Calculated properties

When the reaction Si-O + HCl → Si-Cl + H-O of one molecule with one Si-O bond in organosilicate glass (SiCOH) in porous form (methyl:Si = 2:3, cell formula Si$_{27}$C$_{18}$O$_{45}$H$_{54}$) (attack on Si bonded to 4 O, cleaving one typical 1.61 Å bond to O that bridges 2 Si at 149°) is calculated with rev-vdW-DF2 on r2SCAN+rVV10 geometries (remark: barely checked against measurements; the glass is a bond-switching model; probably about 0.2 eV too low, to judge by coupled cluster on molecules), the transition-state energy (relative to the free gas and the empty glass) is 1.31 eV and the activation barrier (from the molecule's lowest state beside the bond) is 1.70 eV.